Compound; System; Method; Remark; Result
a stack of α-In2Se3 (fourfold side down), α-In2Se3 (fourfold side up) and α-In2Se3 (fourfold side down) (bottom to top) in AbBcA CaBbC AbBcA stacking; sites lettered from the bottom, anions in capitals; DFT-LDA; not checked against measurements; "cell parameter a (kept at the isolated-layer value) 3.982 Å; out-of-plane potential difference (top minus bottom, in vacuum) -1265.8 mV; 2D sheet polarization normal to the plane (positive toward the top) -11.208 pC/m"
4-layer stack of BN in Ab Bc Ca Ac stacking; anion positions in capital letters, lowest atomic plane first; DFT-LDA; not checked against measurements; "cell parameter a (kept at the isolated-layer value) 2.489 Å; out-of-plane potential difference (top minus bottom, in vacuum) 297.6 mV; 2D sheet polarization normal to the plane (positive toward the top) 2.635 pC/m"
stack of MoSe2, WSe2 and WSe2 (bottom to top) in AbA BcB AbA stacking; stacking notation starts at the bottom, capitals mark anions, common in-plane lattice imposed on the layers; DFT-LDA; not checked against measurements; "lattice constant 3.250 Å; out-of-plane potential difference (top minus bottom, in vacuum) 43.7 mV; 2D sheet polarization normal to the plane (positive toward the top) 0.387 pC/m"
3L-MoS2 in the AbA/BcB/CaC configuration; anion positions in capital letters, lowest atomic plane first; optB86b-vdW; not checked against measurements; "cell parameter a (kept at the isolated-layer value) 3.161 Å; interlayer binding energy per van der Waals gap 25.18 meV/Å²; out-of-plane potential difference (top minus bottom, in vacuum) -118.2 mV; 2D sheet polarization normal to the plane (positive toward the top) -1.047 pC/m"
5-layer stack of WSe2 in AbA BcB CbC BcB CaC stacking; anion positions in capital letters, lowest atomic plane first; optB86b-vdW; not checked against measurements; "cell parameter a (kept at the isolated-layer value) 3.297 Å; interlayer binding energy per van der Waals gap 25.13 meV/Å²; out-of-plane potential difference (top minus bottom, in vacuum) -101.5 mV; 2D sheet polarization normal to the plane (positive toward the top) -0.899 pC/m"
4L-MoSe2 in the AbA/CaC/BcB/CbC configuration; anion positions in capital letters, lowest atomic plane first; r²SCAN+rVV10; -; cell parameter a (kept at the isolated-layer value) 3.302 Å
pair of identically oriented InSe monolayers undergoing interlayer slip from AbbA BccB to AbbA CaaC stacking; anion positions in capital letters, lowest atomic plane first; rev-vdW-DF2; not checked against measurements; "cell parameter a (kept at the isolated-layer value) 4.035 Å; change in the electrostatic potential offset (upper vacuum plateau minus lower) 19.0 mV; reversible 2D polarisation P_⊥ (half the absolute change in perpendicular dipole moment per unit area) 0.084 pC/m; 2D elastic tensor component C11 of one layer 51.9 N/m; 2D elastic tensor component C12 of one layer 13.9 N/m"
parallel-oriented WS2 bilayer during a lateral shift of its top layer from AbA BcB to AbA CaC stacking; biaxial strain of +1%, stacking sequence read from the bottom up, capital letters denote anions; optB86b-vdW; not checked against measurements; "lattice parameter fixed to that of the isolated monolayer at the same strain 3.200 Å; change in the electrostatic potential offset (upper vacuum plateau minus lower) 121.3 mV; reversible 2D polarisation P_⊥ (half the absolute change in perpendicular dipole moment per unit area) 0.537 pC/m; 2D elastic tensor component C11 of one layer 140.5 N/m; 2D elastic tensor component C12 of one layer 29.6 N/m"